Computed values

Formula; Space group; System; Functional; Remark; Result
rhombohedral ordered Mg0.5Zn0.5O; #166; -3% biaxial strain in the (0001) plane; SevenNet-0 (machine-learned potential); -; average volume per atom 9.5 A^3/atom
Pb2SSe; P2/m; -; DFT (PBE); doubtful: it includes the strain energy of another functional's geometry; ΔE_f -0.54 eV/atom
trigonal Mg3S2Se; #156; -; rSCAN; -; ΔE_f -1.59 eV/atom
hexagonal ordered Ta0.5Nb0.5C; #187; -; RPBE; -; average volume per atom 11.4 A^3/atom